Crystal & Space group & System & Theory & Remark & Result \\
\hline
Σ61 (650)[001] symmetric tilt grain boundary in diamond-cubic Si & - & - & DFT-HSE06 & from thin grains and few k-points, so it can be tenths of an eV off; may depend on the cell's size & calculated band gap E_g 0.99 eV; highest occupied state energy referenced to the bulk valence-band maximum 0.11 eV; lowest unoccupied level relative to the bulk CBM -0.04 eV \\
SiC & F-43m & in shear on (111) along [-1-12], other stresses relaxed & DFT-r2SCAN & on a coarse k-mesh that may miss the band edges & E_g at σ_max(r2SCAN) 0.00 eV \\
AlN & P63mc & wurtzite structure, under a constant hydrostatic pressure of 8 GPa, in tension along [0001], other stresses relaxed, stress and strain counted from the hydrostatic state & HSE06 on r2SCAN geometries & on a coarse k-mesh that may miss the band edges & E_g at σ_max(r2SCAN) 3.68 eV \\
C & Fd-3m & in shear on (110) along [1-10], other stresses relaxed & DFT-r2SCAN & on a coarse k-mesh that may miss the band edges & E_g at σ_max(r2SCAN) 0.00 eV \\
Ge & Fd-3m & ordered alloy with tin at a site fraction x = 1/2 on the germanium sublattice, neutral GeSn cell of symmetry F-43m, in shear on (111) along [11-2], other stresses relaxed & HSE06 on r2SCAN geometries & on a coarse k-mesh that may miss the band edges & energy gap E_g at the strain where the r2SCAN stress is largest (top of the filled states to bottom of the empty states, vanishing if the solute adds free electrons or holes) 0.00 eV \\
GaN & P63mc & ordered alloy with aluminum at a site fraction x = 1/8 on the gallium sublattice, wurtzite structure, neutral Ga7AlN8 cell of symmetry P3m1, in shear on (10-10) along [-12-10], other stresses relaxed & HSE06 on r2SCAN geometries & on a coarse k-mesh that may miss the band edges & energy gap E_g at the strain where the r2SCAN stress is largest (top of the filled states to bottom of the empty states, vanishing if the solute adds free electrons or holes) 2.58 eV \\